DFT results

crystal; space group; case; theory; remark; result
RuFeBr6; R3; sheet, 1 layer; rev-vdW-DF2; doubtful; net magnetization 0.46 Bohr magnetons per atom
LiAlO2; P41212, No. 92; (001) surface plane, 4.7 Å thick; PET-OMAD-S (machine-learned potential); -; surface energy 1.68 J/m²
ZnI2; P42/nmc, No. 137; 2D form, 2-layer stack; LDA; -; cleavage energy 0.16 J/m²
Al2AsSb; R3m, No. 160; (11-20) surface plane, 10.5 Å thick; optB88-vdW; doubtful: it includes the strain energy of another functional's geometry; surface energy 0.72 J/m²